First-principles data

## tetragonal FeRh$_2$In [P4/mmm], under 6 GPa
r²SCAN results
remark: without LO-TO splitting
top zone-centre optical mode: 259 cm^-1